| Formula | Symmetry | Case | Theory | Change in volume [%] |
|---|---|---|---|---|
| Ti2Si3C5 | P3m1 | at 20 GPa | DFT-PBEsol | -8.251 |
| CuCa2SbO4 | P4/mmm | at 5 GPa | DFT-PBE | -5.371 |
| Pb2CGe | P3m1 | at 2 GPa | rev-vdW-DF2 | -3.799 |
| VSr2ScO6 | P4/mmm | at 4 GPa | DFT-PBE | -2.599 |
| RuTiSr2O6 | P4/mmm | at 4 GPa | DFT-PBE | -2.182 |
| BiSbTe3 | P3m1 | at 1 GPa | r2SCAN+D3(BJ) | -2.963 |
| Sn2GeSi | P-4m2 | at 3 GPa | DFT-PBEsol | -4.641 |
| AlScLa2O6 | P4/mmm | at 7.5 GPa | DFT-r2SCAN | -3.621 |
| Ti2YKO6 | P4/mmm | at 1.5 GPa | DFT-PBE | -0.840 |
| AlInCdO4 | R3m | at 4.5 GPa | DFT-PBE | -2.862 |
| SrPbTi2O6 | I-42m | at 12 GPa | DFT-PBEsol | -5.549 |
| LuLaMgO4 | I4mm | at 3 GPa | DFT-PBEsol | -1.883 |
| CuY2O4 | I4/mmm | at 8 GPa | DFT-PBEsol | -4.536 |
| Ga2NCl | P-6m2 | at 4 GPa | rev-vdW-DF2 | -12.01 |
| Si5Ge3Sn2 | R3m | at 2 GPa | DFT-PBEsol | -2.870 |
| ruthenium metal | - | at 2 GPa | DFT-PBEsol | -0.563 |